First-principles data

We ran PBEsol on the yttrium nickel germanide YNi2Ge2 (space group I4/mmm, tetragonal) (r2SCAN structure) and found that its ballistic conductance per area (across the (001) plane) is 0.730 ×10¹⁵ S/m², its ballistic conductance per area (across the (100) plane) is 0.622 ×10¹⁵ S/m², its ballistic conductance per area (across the (110) plane) is 0.605 ×10¹⁵ S/m², its ballistic conductance per area (across the (101) plane) is 0.669 ×10¹⁵ S/m² and its ballistic conductance per area (across the (111) plane) is 0.635 ×10¹⁵ S/m².
We ran PBEsol on Y-doped rutile TiO2 with 2 Y replacing Ti and 1 O vacancy per 8 formula units (lowest arrangement found, (101) film clamped to the lattice of SnO2, space group P1, the ideal rutile cell's axes) (remark: not checked against measurements; undoped rutile TiO2 comes out much too soft; includes local shifts around the defects) and found that its mean polar displacement of Ti along a is 0.083 Å, its mean polar displacement of Ti along b is 0.083 Å, its mean polar displacement of Ti along c is 0.003 Å and its ionic polarization from formal charges is 9.8 μC/cm².
We ran RPBE//rev-vdW-DF2 on the elementary step B2_ads → 2 B_ads at the Si-terminated NiSi2(111) surface and found that its activation barrier from the adsorbed reactant is 1.53 eV.
When Hg replacing Si in alpha-quartz SiO2 (net spin 0 μB at charge 0 and 1 μB at charge -1, in a metastable form at charge -1) is calculated with HSE06, the mass-weighted displacement ΔQ between the charge states (0/-1) is 16.00 amu^½ Å and the largest displacement of an atom between the charge states (0/-1) is 1.51 Å.